First-principles data

Compound; Symmetry; System; Functional; Result
NbAu2Co; #123; on the lattice of NbIr2Co; DFT-LDA; total magnetic moment per atom 0.0 μB per atom
TaTi4S7Se3; #156; -; rev-vdW-DF2; enthalpy of formation -1.3 eV per atom